First-principles data

crystal; space group; system; functional; result
tetragonal NbRh3Ge2; P4/mmm; -; MS-PBEl; N(E) within ~0.2 eV of EF 0.803 states/eV per atom
orthorhombic PtNi3Al4; Cmmm; -; LAK; N(E) within ~0.2 eV of EF 0.392 states/eV per atom
Mo2Al; Cmcm; -; LDA; N(E) within ~0.2 eV of EF 0.541 states/eV per atom
tetragonal MoPt3Zn2; P4/mmm; -; LDA; N(E) within ~0.2 eV of EF 0.460 states/eV per atom
trigonal MoSi2C3; P3m1; -; PBEsol; "N(E) within ~0.2 eV of EF 0.241 states/eV per atom; arithmetic mean of the Voigt and Reuss shear moduli 125.2 GPa; polycrystalline Young's modulus (Hill) 316.7 GPa; elastic stiffness coefficient c11 426.5 GPa; elastic stiffness coefficient c12 133.1 GPa; elastic stiffness coefficient c13 106.9 GPa"
CaLiSn; I4/mmm; -; LDA; N(E) within ~0.2 eV of EF 0.594 states/eV per atom
orthorhombic cobalt monoboride (CoB); Pnma; (010) plane strained biaxially by +3%; r2SCAN+rVV10; "N(E) within ~0.2 eV of EF 0.315 states/eV per atom; ΔE vs. the undeformed cell 21.03 meV/atom; average in-plane stress (tensile positive) 14.07 GPa"
tetragonal Ti2ZrVGe2; P-4m2; (001) plane strained biaxially by -1.5%; SG4; "N(E) within ~0.2 eV of EF 0.822 states/eV per atom; ΔE vs. the undeformed cell 6.442 meV/atom; average in-plane stress (tensile positive) -4.237 GPa"